Calculated properties

the Σ31 (7-32)[11-2] symmetric tilt grain boundary in fcc Cu was studied in r2SCAN (remark: a lower structure may exist; may depend on the cell's size), where its radius of the largest interstitial hole, to the nearest nucleus equals 1.95 Å.